DFT results

1. Cd3SeTe2 (Imm2), +1.5% biaxial strain in the (010) plane: r²SCAN mean atomic volume 33.6 Å^3/atom